Relaxed structures from a DFT study of the etch step CF3I(g) → CF3 (on 1 O and 1 Ti) + I (on 1 Ti) (CF3I breaking its C-I bond) on bare anatase TiO2(101)

They can include metastable forms, forms that only their symmetry keeps from distorting, and reference structures, such as a clean host or a free molecule. Many lattices were held, and may come from another functional. Learned potentials proposed many of the starting structures, and made any amorphous part.

A slab (1 C, 3 F, 1 I, 96 O and 48 Ti atoms), relaxed in r2SCAN+rVV10 with the first 36 atoms held:
149
Lattice="11.3252 0 0 0 10.2475 0 0 0 30" pbc="T T F"
O 3.773 1.525 6
O 7.548 1.525 6
O 11.323 1.525 6
O 1.885 6.649 6
O 5.661 6.649 6
O 9.436 6.649 6
O 1.886 3.627 6.66
O 5.661 3.627 6.66
O 9.436 3.627 6.66
O 3.773 8.751 6.66
O 7.548 8.751 6.66
O 11.323 8.751 6.66
Ti 3.774 3.12 6.878
Ti 7.549 3.12 6.878
Ti 11.324 3.12 6.878
Ti 1.886 8.243 6.878
Ti 5.661 8.243 6.878
Ti 9.436 8.243 6.878
Ti 3.773 0.345 7.408
Ti 7.548 0.345 7.408
Ti 11.323 0.345 7.408
O 3.773 5.083 7.402
O 7.548 5.083 7.402
O 11.323 5.083 7.402
Ti 1.885 5.469 7.408
Ti 5.66 5.469 7.408
Ti 9.435 5.469 7.408
O 1.886 10.207 7.402
O 5.661 10.207 7.402
O 9.436 10.207 7.402
O 3.773 2.171 8.378
O 7.549 2.171 8.378
O 11.324 2.171 8.378
O 1.886 7.295 8.378
O 5.661 7.295 8.378
O 9.436 7.295 8.378
O 1.885 5.038 9.454
O 5.66 5.039 9.451
O 9.436 5.039 9.451
O 3.773 10.165 9.451
O 7.548 10.164 9.45
O 11.323 10.165 9.451
Ti 3.773 1.67 10.322
Ti 7.548 1.67 10.322
Ti 11.323 1.67 10.321
Ti 1.885 6.789 10.322
Ti 5.66 6.793 10.322
Ti 9.435 6.793 10.322
O 1.885 2.07 10.371
O 5.66 2.07 10.371
O 9.436 2.07 10.371
O 3.772 7.192 10.371
O 7.548 7.193 10.37
O 11.323 7.192 10.371
O 3.772 3.564 10.946
O 7.548 3.565 10.946
O 11.323 3.564 10.945
O 1.885 8.688 10.94
O 5.66 8.688 10.942
O 9.436 8.688 10.941
Ti 1.885 3.949 10.999
Ti 5.66 3.951 10.992
Ti 9.435 3.951 10.991
Ti 3.772 9.073 10.989
Ti 7.548 9.074 10.988
Ti 11.324 9.073 10.988
O -0.001 0.609 11.844
O 3.771 0.609 11.844
O 7.548 0.608 11.843
O 1.885 5.73 11.846
O 5.661 5.733 11.844
O 9.434 5.733 11.844
O 1.885 3.523 12.971
O 5.657 3.529 12.962
O 9.439 3.528 12.961
O -0.001 8.651 12.956
O 3.771 8.651 12.957
O 7.548 8.651 12.958
Ti 3.773 0.19 13.81
Ti 7.548 0.188 13.811
Ti 11.324 0.191 13.808
Ti 1.886 5.303 13.817
Ti 5.661 5.311 13.815
Ti 9.435 5.311 13.815
O 1.885 0.574 13.866
O 5.66 0.575 13.859
O 9.436 0.576 13.859
O 3.772 5.696 13.859
O 7.548 5.697 13.86
O 11.324 5.696 13.858
O 3.773 2.065 14.446
O 7.548 2.07 14.427
O 11.323 2.064 14.449
O 1.885 7.19 14.436
O 5.661 7.192 14.433
O 9.435 7.191 14.433
Ti 1.886 2.465 14.509
Ti 5.661 2.469 14.485
Ti 9.435 2.47 14.484
Ti -0.001 7.588 14.475
Ti 3.771 7.59 14.477
Ti 7.548 7.594 14.482
O 3.775 9.344 15.346
O 7.548 9.346 15.348
O 11.321 9.342 15.344
O 1.885 4.225 15.359
O 5.66 4.225 15.354
O 9.437 4.226 15.353
O 5.677 1.978 16.43
O 9.413 1.98 16.428
O 3.776 7.095 16.426
O 7.549 7.094 16.431
O 11.318 7.095 16.427
O 1.889 1.975 16.456
Ti 1.887 3.796 17.403
Ti 5.661 3.804 17.398
Ti 9.44 3.806 17.398
O 0 4.198 17.396
O 3.774 4.193 17.397
O 7.551 4.195 17.398
Ti 3.776 8.932 17.377
Ti 7.548 8.921 17.394
Ti 11.322 8.936 17.367
O 1.887 9.325 17.375
O 5.663 9.312 17.381
O 9.432 9.31 17.383
Ti 5.666 1.026 17.927
Ti 9.427 1.026 17.922
Ti 7.549 6.149 17.932
Ti 0.003 6.158 17.932
Ti 3.772 6.154 17.928
Ti 1.886 1.017 17.975
O 3.786 0.527 18.127
O 11.308 0.53 18.102
O 7.547 0.514 18.16
O 1.887 5.65 18.158
O 5.66 5.648 18.155
O 9.44 5.65 18.158
O 1.884 2.638 18.822
O 5.659 2.625 18.804
O 9.443 2.624 18.802
O 7.547 7.749 18.806
O 0.025 7.768 18.8
O 3.762 7.759 18.796
I 1.768 9.966 20.949
F 3.514 2.018 21.322
F 1.461 2.483 21.813
C 2.41 1.564 21.9
F 2.662 1.331 23.187

A slab (1 C, 3 F, 1 I, 96 O and 48 Ti atoms), relaxed in r2SCAN+rVV10 with the first 36 atoms held:
149
Lattice="11.3252 0 0 0 10.2475 0 0 0 30" pbc="T T F"
O 3.773 1.525 6
O 7.548 1.525 6
O 11.323 1.525 6
O 1.885 6.649 6
O 5.661 6.649 6
O 9.436 6.649 6
O 1.886 3.627 6.66
O 5.661 3.627 6.66
O 9.436 3.627 6.66
O 3.773 8.751 6.66
O 7.548 8.751 6.66
O 11.323 8.751 6.66
Ti 3.774 3.12 6.878
Ti 7.549 3.12 6.878
Ti 11.324 3.12 6.878
Ti 1.886 8.243 6.878
Ti 5.661 8.243 6.878
Ti 9.436 8.243 6.878
Ti 3.773 0.345 7.408
Ti 7.548 0.345 7.408
Ti 11.323 0.345 7.408
O 3.773 5.083 7.402
O 7.548 5.083 7.402
O 11.323 5.083 7.402
Ti 1.885 5.469 7.408
Ti 5.66 5.469 7.408
Ti 9.435 5.469 7.408
O 1.886 10.207 7.402
O 5.661 10.207 7.402
O 9.436 10.207 7.402
O 3.773 2.171 8.378
O 7.549 2.171 8.378
O 11.324 2.171 8.378
O 1.886 7.295 8.378
O 5.661 7.295 8.378
O 9.436 7.295 8.378
O 1.888 5.036 9.46
O 5.659 5.041 9.452
O 9.438 5.043 9.45
O 3.774 10.167 9.455
O 7.549 10.166 9.45
O 11.323 10.165 9.459
Ti 3.778 1.671 10.321
Ti 7.549 1.673 10.321
Ti 11.322 1.664 10.321
Ti 1.884 6.789 10.302
Ti 5.661 6.798 10.32
Ti 9.437 6.799 10.318
O 1.887 2.073 10.369
O 5.661 2.075 10.371
O 9.437 2.072 10.37
O 0.002 7.196 10.374
O 3.769 7.194 10.376
O 7.549 7.199 10.368
O 0.001 3.565 10.944
O 1.885 8.689 10.941
O 5.659 8.692 10.943
O 9.439 8.692 10.946
O 3.772 3.566 10.954
O 7.549 3.567 10.951
Ti 1.885 3.928 11.017
Ti 5.662 3.956 10.998
Ti 9.439 3.951 10.993
Ti 0.002 9.075 11.011
Ti 3.769 9.075 10.999
Ti 7.548 9.077 10.992
O 3.762 0.623 11.849
O 7.547 0.616 11.839
O 1.877 5.73 11.843
O 5.664 5.741 11.839
O 9.437 5.741 11.839
O 0.014 0.62 11.853
O 1.881 3.519 13.01
O 5.648 3.546 12.967
O 9.464 3.539 12.953
O 0.004 8.668 12.975
O 3.769 8.675 12.96
O 7.549 8.669 12.958
Ti 1.882 5.334 13.744
Ti 3.782 0.216 13.812
Ti 7.55 0.21 13.808
Ti 11.321 0.205 13.823
Ti 5.661 5.337 13.811
Ti 9.432 5.337 13.8
O 3.769 5.73 13.835
O 7.546 5.724 13.848
O 1.888 0.611 13.903
O 5.658 0.604 13.859
O 9.443 0.601 13.851
O 0.003 5.709 13.876
O 7.549 2.095 14.405
O 1.883 7.209 14.44
O 5.662 7.216 14.429
O 9.438 7.209 14.432
O 0.005 2.08 14.511
O 3.775 2.077 14.503
Ti 5.665 2.498 14.502
Ti 9.433 2.491 14.488
Ti 0.002 7.604 14.517
Ti 3.768 7.604 14.481
Ti 7.548 7.616 14.488
Ti 1.888 2.447 14.603
O 9.393 4.252 15.325
O 3.769 9.373 15.34
O 7.551 9.378 15.34
O 1.932 4.287 15.352
O 5.639 4.267 15.351
O 0.002 9.372 15.352
O 5.737 2.036 16.437
O 9.383 2.017 16.424
O 3.802 7.144 16.417
O 7.555 7.134 16.437
O 11.303 7.149 16.463
O 1.902 2.115 16.643
Ti 1.879 3.936 17.201
O 11.307 4.316 17.221
Ti 5.663 3.857 17.406
Ti 9.448 3.874 17.361
O 3.766 4.232 17.432
O 7.549 4.252 17.375
Ti 3.824 9.005 17.352
Ti 7.559 8.959 17.401
Ti 11.276 8.963 17.39
O 1.876 9.446 17.399
O 5.681 9.359 17.358
O 9.427 9.358 17.359
Ti 5.685 1.085 17.938
Ti 9.416 1.097 17.942
Ti 3.783 6.225 17.938
Ti 7.554 6.188 17.943
O 3.823 0.611 18.04
Ti 0.003 6.192 17.996
O 11.274 0.578 18.133
O 1.902 5.75 18.065
O 7.559 0.55 18.188
Ti 1.858 0.892 18.214
O 5.667 5.696 18.161
O 9.433 5.688 18.173
O 5.668 2.682 18.81
O 9.484 2.71 18.78
O 3.793 7.839 18.771
O 7.554 7.8 18.807
O 11.311 7.827 18.814
O 1.533 2.973 18.999
F 0.315 4.674 19.889
C 1.188 3.58 20.114
I 2.102 0.082 20.728
F 2.238 4.12 20.753
F 0.515 2.822 20.965

A slab (1 C, 3 F, 1 I, 96 O and 48 Ti atoms), relaxed in r2SCAN+rVV10 with the first 36 atoms held:
149
Lattice="11.3252 0 0 0 10.2475 0 0 0 30" pbc="T T F"
O 3.773 1.525 6
O 7.548 1.525 6
O 11.323 1.525 6
O 1.885 6.649 6
O 5.661 6.649 6
O 9.436 6.649 6
O 1.886 3.627 6.66
O 5.661 3.627 6.66
O 9.436 3.627 6.66
O 3.773 8.751 6.66
O 7.548 8.751 6.66
O 11.323 8.751 6.66
Ti 3.774 3.12 6.878
Ti 7.549 3.12 6.878
Ti 11.324 3.12 6.878
Ti 1.886 8.243 6.878
Ti 5.661 8.243 6.878
Ti 9.436 8.243 6.878
Ti 3.773 0.345 7.408
Ti 7.548 0.345 7.408
Ti 11.323 0.345 7.408
O 3.773 5.083 7.402
O 7.548 5.083 7.402
O 11.323 5.083 7.402
Ti 1.885 5.469 7.408
Ti 5.66 5.469 7.408
Ti 9.435 5.469 7.408
O 1.886 10.207 7.402
O 5.661 10.207 7.402
O 9.436 10.207 7.402
O 3.773 2.171 8.378
O 7.549 2.171 8.378
O 11.324 2.171 8.378
O 1.886 7.295 8.378
O 5.661 7.295 8.378
O 9.436 7.295 8.378
O 1.886 5.038 9.454
O 5.661 5.039 9.452
O 9.437 5.039 9.452
O 3.774 10.164 9.45
O 7.548 10.164 9.45
O 11.324 10.165 9.45
Ti -0.001 1.67 10.321
Ti 3.774 1.67 10.321
Ti 7.549 1.67 10.322
Ti 1.887 6.789 10.322
Ti 5.662 6.792 10.322
Ti 9.436 6.792 10.322
O 1.887 2.07 10.371
O 5.661 2.07 10.371
O 9.437 2.07 10.37
O -0.001 7.192 10.371
O 3.774 7.191 10.371
O 7.549 7.192 10.37
O -0.001 3.564 10.946
O 3.774 3.564 10.947
O 7.549 3.564 10.946
O 1.887 8.688 10.938
O 5.661 8.688 10.941
O 9.437 8.688 10.94
Ti 1.886 3.949 10.998
Ti 5.662 3.951 10.992
Ti 9.437 3.95 10.992
Ti -0.001 9.072 10.987
Ti 3.773 9.073 10.987
Ti 7.549 9.073 10.988
O 0.001 0.61 11.844
O 3.773 0.608 11.844
O 7.549 0.608 11.843
O 1.887 5.73 11.846
O 5.662 5.732 11.845
O 9.435 5.731 11.844
O 1.886 3.522 12.97
O 5.661 3.528 12.962
O 9.44 3.526 12.963
O 0.001 8.651 12.953
O 3.773 8.65 12.956
O 7.549 8.651 12.958
Ti 0 0.191 13.807
Ti 3.774 0.189 13.809
Ti 7.549 0.189 13.811
Ti 1.888 5.303 13.816
Ti 5.663 5.31 13.816
Ti 9.436 5.309 13.815
O 1.887 0.574 13.865
O 5.662 0.575 13.858
O 9.438 0.577 13.857
O -0.001 5.695 13.856
O 3.774 5.695 13.86
O 7.549 5.695 13.861
O 3.775 2.066 14.441
O 7.549 2.068 14.433
O 1.887 7.19 14.433
O 5.662 7.191 14.434
O 9.436 7.19 14.431
O 0 2.064 14.453
Ti 1.887 2.465 14.508
Ti 5.661 2.469 14.485
Ti 9.436 2.467 14.488
Ti 0 7.587 14.472
Ti 3.773 7.589 14.477
Ti 7.55 7.594 14.481
O 3.779 9.344 15.345
O 7.551 9.346 15.348
O 11.319 9.342 15.34
O 1.885 4.225 15.358
O 5.66 4.224 15.354
O 9.437 4.225 15.354
O 5.669 1.976 16.432
O 9.415 1.976 16.434
O 0 7.095 16.419
O 3.776 7.095 16.429
O 7.549 7.096 16.431
O 1.905 1.975 16.454
Ti 1.884 3.799 17.402
Ti 5.658 3.805 17.399
Ti 9.437 3.805 17.397
O 3.773 4.199 17.399
O 7.547 4.195 17.396
O 11.323 4.194 17.393
Ti -0.001 8.935 17.363
Ti 3.774 8.932 17.375
Ti 7.55 8.924 17.393
O 1.89 9.325 17.365
O 5.665 9.315 17.378
O 9.434 9.319 17.382
Ti 5.669 1.025 17.928
Ti 9.432 1.027 17.934
Ti -0.001 6.158 17.924
Ti 3.77 6.156 17.932
Ti 7.548 6.15 17.931
Ti 1.892 1.021 17.974
O 11.321 0.536 18.102
O 3.788 0.517 18.152
O 7.548 0.516 18.164
O 5.659 5.65 18.158
O 9.436 5.648 18.153
O 1.884 5.653 18.156
O 1.882 2.642 18.819
O 5.659 2.626 18.805
O 9.438 2.629 18.806
O 3.761 7.765 18.803
O 7.549 7.752 18.804
O 11.32 7.764 18.785
F 10.211 0.068 20.727
I 1.776 9.954 20.961
F 11.233 1.928 21.146
C 11.2 0.639 21.43
F 10.931 0.478 22.721

A slab (1 C, 3 F, 1 I, 96 O and 48 Ti atoms), relaxed in r2SCAN+rVV10 with the first 36 atoms held:
149
Lattice="11.3252 0 0 0 10.2475 0 0 0 30" pbc="T T F"
O 3.773 1.525 6
O 7.548 1.525 6
O 11.323 1.525 6
O 1.885 6.649 6
O 5.661 6.649 6
O 9.436 6.649 6
O 1.886 3.627 6.66
O 5.661 3.627 6.66
O 9.436 3.627 6.66
O 3.773 8.751 6.66
O 7.548 8.751 6.66
O 11.323 8.751 6.66
Ti 3.774 3.12 6.878
Ti 7.549 3.12 6.878
Ti 11.324 3.12 6.878
Ti 1.886 8.243 6.878
Ti 5.661 8.243 6.878
Ti 9.436 8.243 6.878
Ti 3.773 0.345 7.408
Ti 7.548 0.345 7.408
Ti 11.323 0.345 7.408
O 3.773 5.083 7.402
O 7.548 5.083 7.402
O 11.323 5.083 7.402
Ti 1.885 5.469 7.408
Ti 5.66 5.469 7.408
Ti 9.435 5.469 7.408
O 1.886 10.207 7.402
O 5.661 10.207 7.402
O 9.436 10.207 7.402
O 3.773 2.171 8.378
O 7.549 2.171 8.378
O 11.324 2.171 8.378
O 1.886 7.295 8.378
O 5.661 7.295 8.378
O 9.436 7.295 8.378
O 1.886 5.039 9.453
O 5.661 5.04 9.452
O 9.437 5.04 9.452
O 3.774 10.165 9.45
O 7.549 10.164 9.451
O 11.323 10.165 9.451
Ti -0.001 1.67 10.322
Ti 3.774 1.671 10.321
Ti 7.549 1.67 10.322
Ti 1.886 6.79 10.321
Ti 5.662 6.793 10.322
Ti 9.437 6.793 10.323
O 1.887 2.071 10.371
O 5.662 2.071 10.371
O 9.437 2.071 10.371
O -0.001 7.193 10.371
O 3.774 7.192 10.371
O 7.549 7.193 10.37
O -0.001 3.565 10.947
O 3.774 3.565 10.945
O 7.549 3.565 10.946
O 1.886 8.689 10.939
O 5.662 8.689 10.941
O 9.437 8.689 10.942
Ti 1.887 3.95 10.997
Ti 5.662 3.951 10.992
Ti 9.437 3.952 10.993
Ti 0 9.074 10.989
Ti 3.773 9.073 10.987
Ti 7.549 9.075 10.989
O 0.001 0.609 11.844
O 3.774 0.611 11.844
O 7.55 0.609 11.843
O 1.885 5.731 11.845
O 5.664 5.733 11.844
O 9.437 5.733 11.845
O 1.89 3.525 12.969
O 5.66 3.528 12.963
O 9.438 3.53 12.963
O 0 8.653 12.958
O 3.773 8.653 12.953
O 7.55 8.653 12.96
Ti 0 0.191 13.811
Ti 3.775 0.194 13.806
Ti 7.551 0.19 13.812
Ti 1.886 5.306 13.815
Ti 5.664 5.312 13.815
Ti 9.437 5.312 13.816
O 1.889 0.577 13.864
O 5.662 0.58 13.858
O 9.438 0.577 13.86
O -0.001 5.698 13.861
O 3.774 5.697 13.855
O 7.55 5.698 13.862
O -0.001 2.069 14.437
O 7.552 2.07 14.434
O 1.886 7.192 14.433
O 5.663 7.192 14.433
O 9.437 7.193 14.436
O 3.775 2.065 14.456
Ti 1.886 2.467 14.504
Ti 5.664 2.471 14.488
Ti 9.438 2.471 14.487
Ti 0 7.594 14.481
Ti 3.773 7.588 14.471
Ti 7.55 7.595 14.483
O 3.781 9.344 15.339
O 7.549 9.349 15.349
O 11.322 9.348 15.348
O 1.889 4.228 15.356
O 5.662 4.228 15.354
O 9.437 4.225 15.356
O 5.693 1.983 16.435
O 9.439 1.977 16.435
O 0 7.099 16.431
O 3.774 7.098 16.42
O 7.55 7.1 16.433
O 1.86 1.979 16.451
Ti 1.889 3.807 17.399
Ti 5.66 3.81 17.399
Ti 9.439 3.808 17.4
O 0 4.202 17.398
O 3.776 4.203 17.389
O 7.55 4.199 17.399
Ti 0.002 8.933 17.386
Ti 3.774 8.942 17.356
Ti 7.551 8.93 17.396
O 1.884 9.328 17.368
O 5.668 9.322 17.384
O 9.438 9.323 17.379
Ti 5.669 1.032 17.931
Ti 9.436 1.028 17.934
Ti 0.002 6.157 17.932
Ti 3.774 6.166 17.928
Ti 7.55 6.154 17.933
Ti 1.888 1.029 17.968
O 3.778 0.545 18.072
O 7.555 0.521 18.165
O 11.318 0.516 18.18
O 1.889 5.658 18.156
O 5.661 5.654 18.157
O 9.438 5.651 18.158
O 1.896 2.649 18.814
O 5.651 2.632 18.807
O 9.44 2.63 18.808
O 0.001 7.763 18.804
O 3.777 7.775 18.787
O 7.552 7.757 18.807
F 4.945 0.01 20.576
I 2.044 9.988 21.021
C 4.143 9.805 21.546
F 4.44 8.536 21.777
F 4.387 0.265 22.643

A slab (1 C, 3 F, 1 I, 96 O and 48 Ti atoms), relaxed in r2SCAN+rVV10 with the first 36 atoms held:
149
Lattice="11.3252 0 0 0 10.2475 0 0 0 30" pbc="T T F"
O 3.773 1.525 6
O 7.548 1.525 6
O 11.323 1.525 6
O 1.885 6.649 6
O 5.661 6.649 6
O 9.436 6.649 6
O 1.886 3.627 6.66
O 5.661 3.627 6.66
O 9.436 3.627 6.66
O 3.773 8.751 6.66
O 7.548 8.751 6.66
O 11.323 8.751 6.66
Ti 3.774 3.12 6.878
Ti 7.549 3.12 6.878
Ti 11.324 3.12 6.878
Ti 1.886 8.243 6.878
Ti 5.661 8.243 6.878
Ti 9.436 8.243 6.878
Ti 3.773 0.345 7.408
Ti 7.548 0.345 7.408
Ti 11.323 0.345 7.408
O 3.773 5.083 7.402
O 7.548 5.083 7.402
O 11.323 5.083 7.402
Ti 1.885 5.469 7.408
Ti 5.66 5.469 7.408
Ti 9.435 5.469 7.408
O 1.886 10.207 7.402
O 5.661 10.207 7.402
O 9.436 10.207 7.402
O 3.773 2.171 8.378
O 7.549 2.171 8.378
O 11.324 2.171 8.378
O 1.886 7.295 8.378
O 5.661 7.295 8.378
O 9.436 7.295 8.378
O 1.886 5.042 9.45
O 5.662 5.041 9.45
O 9.436 5.041 9.451
O 3.774 10.162 9.453
O 7.549 10.164 9.452
O 11.324 10.164 9.451
Ti 3.775 1.666 10.322
Ti 7.549 1.669 10.322
Ti 11.323 1.669 10.322
Ti 1.887 6.795 10.32
Ti 5.662 6.794 10.321
Ti 9.437 6.794 10.322
O 1.887 2.069 10.371
O 5.662 2.069 10.371
O 9.436 2.069 10.371
O -0.001 7.194 10.371
O 3.774 7.194 10.371
O 7.549 7.195 10.371
O 3.775 3.565 10.939
O 7.549 3.565 10.942
O 11.324 3.565 10.941
O 1.887 8.689 10.946
O 5.662 8.688 10.947
O 9.437 8.689 10.946
Ti 1.887 3.948 10.987
Ti 5.661 3.951 10.989
Ti 9.437 3.951 10.989
Ti -0.001 9.075 10.992
Ti 3.774 9.073 10.998
Ti 7.549 9.075 10.993
O 3.776 0.607 11.846
O 7.55 0.61 11.845
O 11.323 0.609 11.844
O 1.887 5.735 11.844
O 5.661 5.733 11.843
O 9.437 5.733 11.843
O 1.888 3.529 12.952
O 5.661 3.529 12.958
O 9.436 3.529 12.959
O 3.772 8.648 12.97
O 0.002 8.652 12.963
O 7.549 8.654 12.963
Ti 3.776 0.182 13.815
Ti 7.549 0.188 13.816
Ti 11.322 0.188 13.815
Ti 1.887 5.318 13.805
Ti 5.662 5.315 13.81
Ti 9.436 5.314 13.812
O 1.887 0.573 13.855
O 5.662 0.574 13.861
O 9.436 0.575 13.862
O -0.001 5.704 13.857
O 3.774 5.7 13.865
O 7.549 5.7 13.86
O 3.775 2.068 14.433
O 7.549 2.069 14.437
O 11.324 2.069 14.432
O 5.663 7.192 14.438
O 9.435 7.194 14.434
Ti 1.888 2.464 14.47
Ti 5.661 2.47 14.48
Ti 9.437 2.472 14.483
O 1.886 7.189 14.456
Ti 3.776 7.591 14.506
Ti 7.549 7.595 14.487
Ti 11.323 7.595 14.488
O 1.881 4.22 15.338
O 5.667 4.224 15.346
O 9.437 4.226 15.349
O 7.551 9.349 15.355
O 0 9.352 15.354
O 3.772 9.352 15.357
O 1.887 1.974 16.419
O 5.661 1.975 16.43
O 9.437 1.976 16.433
O 7.548 7.101 16.435
O 11.292 7.107 16.434
O 3.802 7.102 16.453
Ti 1.887 3.818 17.353
Ti 5.66 3.81 17.385
Ti 9.435 3.806 17.395
O 3.778 4.204 17.366
O 7.548 4.2 17.377
O 11.319 4.198 17.384
Ti 0.002 8.934 17.399
Ti 3.772 8.93 17.4
Ti 7.547 8.932 17.4
O 1.885 9.327 17.389
O 5.662 9.326 17.398
O 9.436 9.323 17.4
Ti 1.887 1.043 17.928
Ti 5.659 1.034 17.931
Ti 9.437 1.031 17.933
Ti 7.55 6.152 17.934
Ti 11.317 6.155 17.931
Ti 3.772 6.152 17.97
O 1.882 5.668 18.074
O 0 0.531 18.157
O 3.772 0.534 18.156
O 7.548 0.528 18.158
O 5.668 5.64 18.18
O 9.431 5.645 18.166
O 5.661 2.64 18.802
O 9.434 2.633 18.806
O 1.885 2.652 18.785
O 0.011 7.755 18.806
O 3.764 7.773 18.815
O 7.546 7.754 18.808
F 0.73 5.085 20.582
I 3.634 4.817 20.99
C 1.543 4.638 21.545
F 1.248 3.371 21.79
F 1.315 5.355 22.639
